Computed values

Formula & Space group & Method & Result \\
\hline
CoTe$_2$I$_4$ & P2/c, monoclinic & r2SCAN+U+rVV10 & largest atomic moment 2.56 μB; magnetisation 0.00 T; lead of parallel spins over the best other order -4 meV per magnetic atom \\
Zr2TiPb & P42/mmc & GGA-PBE & largest atomic moment 0.25 μB; magnetisation 0.07 T; size of the spin polarisation at Fermi level 9 %; lead of parallel spins over the best other order 1 meV per magnetic atom \\
Sr$_2$ZnN$_2$ & I4/mmm, tetragonal & r2SCAN meta-GGA & density 4.70 g/cm³; energy above competing phases -150 meV/atom; cohesive energy 3.65 eV/atom \\
PbTaO4 & P-1 & r2SCAN+rVV10 & energy of formation -2.32 eV/atom \\
Sc$_2$GeCl$_2$ & R$\bar{3}$m, rhombohedral & rev-vdW-DF2 & theoretical band gap of a free layer 0.00 eV \\
GaNbMoO$_7$ & R3m, rhombohedral & r2SCAN meta-GGA & volume 20.3 Å³/atom \\
LiV$_2$F$_6$ & P4$_2$/mnm, tetragonal & r2SCAN meta-GGA & largest atomic moment 1.91 μB; magnetisation 0.58 T; size of the spin polarisation at Fermi level 100 %; lead of parallel spins over the best other order 14 meV per magnetic atom \\
Ti$_5$Rh$_3$ & Im$\bar{3}$m, cubic & GGA-PBE & density 7.49 g/cm³; energy above competing phases 42 meV/atom; cohesive energy 6.06 eV/atom; states at Fermi level 1.20 per eV per atom \\